CTa in Fm-3m, V_Ta–Br complex; PBEsol on rescaled r2SCAN geometries (remark: not checked against measurements; the small cell strains the interstitial, raising its energy); log10 of the vacancy-to-host-atom ratio at which half of the bromine is trapped at 100 °C -79.7; log10 of the vacancy-to-host-atom ratio at which half of the bromine is trapped at 400 °C -44.5; log10 of the vacancy-to-host-atom ratio at which half of the bromine is trapped at 800 °C -28.2